First-principles data

When an O atom (of a hydroxyl; neighbours Zn at 2.03 Å (which has 3 O), In at 2.26 Å (5 O), In at 2.27 Å (6 O); H at 0.987 Å; 0.99 Å from the defect) at an O vacancy holding two H (charge +2; as one H on metal and a hydroxyl; the missing O was bonded to 3 In and 1 Zn; nearest metals In at 1.8 Å, Zn at 2.0 Å, In at 2.4 Å, In at 2.6 Å and Ga at 3.5 Å) in InGaZnO$_{4}$ with an amorphous structure is calculated with HSE06 on r2SCAN geometries (remark: such values missed their lab check; a learned potential made the glass; includes a lasting rearrangement of the glass), the electric quadrupole coupling constant C_Q of the O-17 nucleus is -5.26 MHz and the asymmetry parameter of the nuclear quadrupole interaction is 0.11.
We ran r2SCAN+rVV10 on a free-standing (001) film of 6 cation layers cut from polar orthorhombic (Pca21) HfO2 (polar axis c, with 1 H2O taken up on each face per 26 Å² cell, faces named by its polarization as cut) (remark: not checked against measurements; the film left that phase as it relaxed, and what it became depends on the search) and found that its excess stress per surface in the direction of the 5.01 Å cell edge (positive values tensile) is -8.46 N/m, its surface excess stress per side of the slab, at right angles to the 5.01 Å cell axis (negative if compressive) is -4.46 N/m and its magnitude of the shear component of the excess stress per face along the 5.01 Å axis is 0.25 N/m.
When W substituting for Ru at an intrinsic stacking fault (ISF) on (111) in ruthenium metal in Fm$\bar{3}$m is calculated with PBEsol on rescaled r2SCAN geometries (VASP) (remark: not checked against measurements), the ΔE$_{seg}$ (site adjacent to the fault plane, nearest position, negative = segregation favored) is 0.046 eV and the segregation energy at the lowest-energy site near the fault (negative = bound) is -0.012 eV.
We ran CCSD(T)//ωB97X-D3(BJ) on gaseous Si2F6 (name: hexafluorodisilane) (remark: not checked against measurements) and found that its anion vertical detachment energy is 2.26 eV.
We ran harmonic transition-state theory on rev-vdW-DF2 on the reaction Al(CH3CH(CH2)CH3)2(CH2CHCH2)* → Al(CH3CH(CH2)CH3)(CH2CHCH2)* + CH3CH(CH2)CH3* on Al/Co-terminated CoAl(110) (remark: this method missed its lab check on barriers; a bond is so stretched that an adsorbate may be little more than its pieces; the program warned about an electronic state) and found that its lg(k$_{fwd}$/s⁻¹) at 200 °C is 8.0, its lg(k$_{fwd}$/s⁻¹) at 300 °C is 8.7 and its lg(k$_{fwd}$/s⁻¹) at 400 °C is 9.2.
When oxygen vacancies in magnesia in Fm$\bar{3}$m (1 × 10²⁰ neutral defects per cubic centimeter) is calculated with r2SCAN + T-matrix and Boltzmann transport (remark: this method missed its lab check; the change in the bonds probably reaches beyond the atoms calculated; a lower structure may have been missed; this charge state may not be the stable one), the phonon thermal conductivity k$_{ph}$ at room temperature for a Casimir length of 20 nm is 18.5 W/(m·K), the phonon thermal conductivity k$_{ph}$ at room temperature for a Casimir length of 100 nm is 30.4 W/(m·K) and the phonon thermal conductivity k$_{ph}$ at room temperature for a Casimir length of 1000 nm is 41.4 W/(m·K).
When zinc blende GaN doped with 50% Sc on the cation sites (fully relaxed, single Ga$_{24}$Sc$_{24}$N$_{48}$ SQS) is calculated with HSE06 on r2SCAN+rVV10 geometries (remark: not checked against measurements), the ΔE vs. wurtzite (B4) is 37.9 meV per formula unit.
When the reaction [C2H3O2]* + Mo(CO)6 → [C2H3O2]Mo(CO)5* + CO at a full inhibitor layer of acetic acid (bound by AcOH + OH* → C2H3O2* + H2O; 5.4 per nm²) on amorphous Al2O3 with 7.2 OH per nm² (1.11 nm² cell) is calculated with HSE06-D3(BJ)//r2SCAN+rVV10 (remark: not checked against measurements; one patch of a glass that a learned potential made; the reference layer relaxed to a lower form; the slab has a lower form), the ΔE‡ relative to the separated reactants is 0.76 eV, the reaction barrier from the adsorbed state is 1.31 eV, the ΔE$_{rxn}$ (separated reactants → adsorbed products) is 0.18 eV and the E(separated products) − E(separated reactants) is 0.35 eV.
We ran HSE06 at r2SCAN's lattice on C on Si's site next to S on O's site in α-quartz SiO2 in P3221 (charge +1, C1 symmetry, local vibrational mode: the 2nd highest of 2) (remark: its lab check passed, but had no case like this) and found that its wave number within the harmonic approximation is 1533 1/cm.
When Ca-doped polar orthorhombic Hf$_{0.5}$Zr$_{0.5}$O$_{2}$ (Pca2₁) with Ca on 6.25% of cation sites and charge-compensating vacancies on 3.12% of O sites ((111)-oriented film, ε = +2% (biaxial), one Hf$_{15}$Zr$_{15}$Ca$_{2}$O$_{62}$ special quasirandom structure, monodomain, x1 along the long cell axis, x3 along P referenced to fluorite) is calculated with r2SCAN+rVV10, the clamped-ion contribution to the piezoelectric constant e33 is 0.52 C/m², the relaxed-ion minus clamped-ion piezoelectric constant e33 is -1.37 C/m² and the C33 (clamped-ion) is 408 GPa.
When diethyl disulfide adsorbed on clean (110) surface of molybdenum (simulation cell cross-section 1.12 nm²) is calculated with optB88-vdW//r2SCAN+rVV10 (remark: not checked against measurements), the molecular ΔE$_{ads}$ (negative for binding) is -2.16 eV.
We ran rev-vdW-DF2 on an isolated Rh atom on F–Si(111) with one F bonded to every outermost Si atom (remark: the same calculation in r2SCAN+rVV10 missed its lab check on metal adatoms; it lies within the top layers, so is no ordinary adatom; an idealized termination) and found that its E$_{ad}$, free-atom reference (negative for exothermic adsorption) is -5.063 eV.
We ran PBE0-D3(BJ)//ωB97X-D3(BJ) on the unimolecular decomposition of SiCl(SH)(g) to Si(SH)(g) and Cl(g) (remark: not checked against measurements) and found that its BDE(0 K) is 4.29 eV.
When atomic N/Cu(111), clean surface (coverage of 1.14 × 10¹⁴ cm⁻²) is calculated with r2SCAN+rVV10 (remark: this method missed its lab check), the electronic adsorption energy ΔE$_{ads}$, exothermic negative is -3.61 eV and the adsorption energy E$_{ads}$, with ½ E(N$_{2}$) as the adsorbate reference is 1.18 eV.
When the reaction RuO4 → RuO4* (in which the surface's Si-N bond parts) at a full inhibitor layer of 1,2,4-triazole (bound by triazole + NH2* → C2H2N3* + NH3; 3.4 per nm²) on amorphous Si$_{3}$N$_{4}$, surface groups: 4.3 NH$_{2}$/nm² + 4.3 NH/nm² (simulation cell cross-section 1.16 nm²) is calculated with HSE06-D3(BJ)//r2SCAN+rVV10 (remark: not checked against measurements; a structure isn't fully relaxed; from a constrained structure, not a true saddle; its edge-sharing tetrahedra may be unusually reactive; one patch of a glass that a learned potential made; the slab has a lower form), the ΔE‡ relative to the separated reactants is 2.14 eV, the reaction barrier from the adsorbed state is 2.78 eV and the E$_{TS}$(inhibited) − E$_{TS}$(uninhibited), each at its best site is 1.59 eV.
We ran r2SCAN+rVV10 on BH3 adsorbed on bare monoclinic ZrO2(-111) (coverage 0.75 per nm², intact) (remark: not checked against measurements; counts from the monomer, though the vapour can be largely dimers) and found that its electronic adsorption energy ΔE$_{ads}$, exothermic negative is -2.40 eV.
We ran LAK with a full core hole on r2SCAN geometries on an O atom (neighbours Ga at 1.94 Å (which has 5 O), Ga at 1.97 Å (4 O), Ga at 2.03 Å (6 O), Ga at 2.06 Å (5 O)) in Ga$_{2}$O$_{3}$ with an amorphous structure (melt-quench model no. 2, without defects, 1 eV smearing, energy calibration from the experimental ZnO peak position) (remark: such values missed their lab check; a learned potential made the glass) and found that its oxygen K-edge XAS onset (0.25 Mb cross-section threshold) is 533.07 eV, its O K-edge XAS centroid (528–548 eV) is 539.02 eV, its 1st peak energy in O K-XANES (of 2 peaks) is 535.1 eV and its energy of the 2nd of 2 peaks in the O K-edge XANES is 539.7 eV.
When the sublimation reaction 2 CdCl$_{2}$(s) → Cd$_{2}$Cl$_{4}$(g) (layered structure, space group R-3m, 1 formula unit per primitive cell) is calculated with r2SCAN-D4//rev-vdW-DF2 (remark: the same calculation in rev-vdW-DF2 missed its lab check on differences between like compounds), the ΔE$_{sub}$ (static, no vibrations) is 272.4 kJ mol⁻¹ and the ΔH$_{sub}$(298 K) is 267.6 kJ mol⁻¹.
When gallium(III) arsenide in F$\bar{4}$3m (tensile axis ∥ [100], all other σ$_{ij}$ = 0) is calculated with r2SCAN meta-GGA (remark: not checked against measurements), the ε$_{eng}$ at peak tensile stress is 32.5 %.
When an O atom (bonded to 1 Ga and 3 Zn; 3.06 Å from the defect) at interstitial H (charge -1; as H on metal; nearest metals Ga at 1.6 Å, Ga at 2.4 Å, Zn at 2.4 Å, Zn at 2.9 Å and In at 3.2 Å) in amorphous indium gallium zinc oxide with an atomic ratio of In:Ga:Zn = 5:1:6 is calculated with r2SCAN meta-GGA (remark: such values missed their lab check; a learned potential made the glass; usually not the lowest form at this charge), the electric quadrupole coupling constant C_Q of the O-17 nucleus is -2.30 MHz and the asymmetry parameter of the nuclear quadrupole interaction is 0.62.
We ran HSE06 hybrid DFT on a nearest-neighbor V$_\text{Hf}$–V$_\text{O}$ pair in HZO in Pc (polar orthorhombic phase, Hf and Zr in alternate (001) planes, charge -1, spin 1/2, on the O site with 2 Hf and 1 Zr at a mean 2.11 Å, about C1 symmetry, nucleus: O with 2 Zr at 2.04 to 2.15 Å and 1 Hf at 2.07 Å, 2.72 Å from the atom with the most spin) (remark: this charge is never the stable one) and found that its ¹⁷O principal hyperfine coupling constant (smallest in magnitude) is -0.76 MHz, its oxygen-17 hyperfine interaction tensor eigenvalue with the middle absolute value is -1.20 MHz, its ¹⁷O A-tensor eigenvalue of largest magnitude is -9.20 MHz and its core-polarization contribution to the ¹⁷O isotropic hyperfine coupling constant is 2.09 MHz.
When the aqueous cleavage of the Ge-O bond of GeCl(OH)2-OGeH3 (a cluster model of GeO2) by OH⁻ (3 further explicit waters, etchant at 1 mol/L, an alternative to the lowest path found, associative path) is calculated with ωB97M-V/SMD//B3LYP-D4 (remark: this method missed its lab check), the maximum Gibbs energy rise from the reactants or any minimum to a later transition state at 25 °C is 65.1 kJ mol⁻¹.
When an added fluorine atom in amorphous WSi$_{2}$ (mean value for the set of cells) is calculated with r2SCAN on a learned potential's geometries (remark: a learned potential made the glass; too high, as those sites weren't relaxed in DFT), the median energy of its other sites above the most stable is 2.18 eV.
When the dissociative attachment of a free electron to MoO(OH) (gas phase, products Mo(OH)⁻ and O) is calculated with ωB97M-V//ωB97X-D3(BJ) (remark: not checked against measurements), the thermochemical threshold at 0 K is 5.77 eV.
When scission of chemisorbed RuCl₂(CO) into adsorbed RuCl₂ and adsorbed CO on CsCl-type RuSi(110) with Ru/Si termination is calculated with optB88-vdW//rev-vdW-DF2 (remark: the same calculation in rev-vdW-DF2 missed its lab check), the activation energy from the adsorbed reactant is 0.99 eV.
When the aqueous cleavage of the W-O bond of WO2(OH)-OWO2OH (a cluster model of WO3) by HF (3 further explicit waters, etchant at 1 mol/L, a path on which the metal first binds the new group) is calculated with r2SCAN-D4/SMD//B3LYP-D4 (remark: this method missed its lab check; includes the metal's uptake of water; the metal may hold too few waters; forms with a further bridge, which can be much lower, were left out), the Gibbs free energy of the reactant complex relative to the separated reactants at 25 °C is -24.0 kJ mol⁻¹, the G$_{rel}$ of the intermediate after coordination of a new non-water ligand to the metal and before bond cleavage (25 °C, reference: separated reactants) is -53.8 kJ mol⁻¹, the ΔG of TS2 vs. separated reactants (W–O cleavage, 25 °C) is -14.2 kJ mol⁻¹ and the ΔG$_{PC}$ relative to isolated reactants (T = 25 °C) is -17.9 kJ mol⁻¹.
We ran PW6B95-D3(BJ)//ωB97X-D3(BJ) on the abstraction ZrCl$_{4}$(g) + H(g) → ZrCl$_{3}$(g) + HCl(g) (remark: the same calculation in ωB97M-V missed its lab check on transition metals' reaction enthalpies) and found that its H(products) − H(reactants) at 298 K is 47.2 kJ mol⁻¹.
We ran r2SCAN+rVV10//rev-vdW-DF2 on Ni(CH2CHCH2)Cp adsorbed on Ni/Si-terminated NiSi(111) (remark: the same calculation in rev-vdW-DF2 missed its lab check) and found that its formation energy (against Ni(CH2CHCH2)Cp(g)) is -2.15 eV and its formation energy referenced to solid Ni and gas-phase CH$_{4}$ and H$_{2}$ is 8.76 eV.
When beta-brass (CuZn) in Pm$\bar{3}$m is calculated with r2SCAN + Boltzmann transport (remark: this method missed its lab check), the electron-phonon resistivity ρ$_{e}$-ph at T = 295 K is 3.87 μΩ-cm, the electron-phonon resistivity ρ$_{e}$-ph at T = 373 K is 4.95 μΩ-cm and the electron-phonon resistivity ρ$_{e}$-ph at T = 673 K is 9.05 μΩ-cm.
We ran DFT-LDA on Mg-doped polar orthorhombic Hf$_{0.5}$Zr$_{0.5}$O$_{2}$ (Pca2₁) with Mg on 3.12% of cation sites and charge-compensating vacancies on 1.56% of O sites (ε = -1% (biaxial), (001) film, Zr$_{16}$Hf$_{15}$MgO$_{63}$ SQS supercell, uniform P reversal, oxygen moving across the cation planes via a Pbcm structure) (remark: the same calculation in r2SCAN+rVV10 missed its lab check; real films switch at far lower fields) and found that its intrinsic coercive field for forward switching, from the steepest slope of the energy path is 18.1 MV/cm and its homogeneous-switching coercive field from the path's steepest slope, backward is 19.2 MV/cm.
We ran HSE06 hybrid DFT on a Si dangling bond (backed by three Si, a centre of the Pb family) near the interface of SiO$_{2}$ layer on Si(110) (1.0 Å on the silicon side of interface no. 1) (remark: one site in one model) and found that its net spin magnetic moment in charge state -1 is 0.00 μ_B, its length of the shortest bond formed by the Si atom, with Si, in the -1 charge state is 2.349 Å and its IAO partial charge on Si (charge state -1) is -0.35 e.
When the splitting of adsorbed SiBr$_{2}$I$_{2}$ into adsorbed SiBr$_{2}$I and one iodine adatom on the silicon-terminated (10$\bar{1}$1) plane of hexagonal MoSi$_{2}$ is calculated with harmonic transition-state theory on rev-vdW-DF2 (remark: this method missed its lab check on barriers; the surface itself rearranges; no saddle, as the path falls straight to the products), the lg(k$_{fwd}$/s⁻¹) at 200 °C is 11.9, the lg(k$_{fwd}$/s⁻¹) at 300 °C is 12.1, the lg(k$_{fwd}$/s⁻¹) at 400 °C is 12.2, the log10 of the backward rate constant in site⁻¹ s⁻¹ at 300 °C and unit coverages is -0.6 and the log10 of the reaction probability per gas-surface collision at 300 °C is -0.3.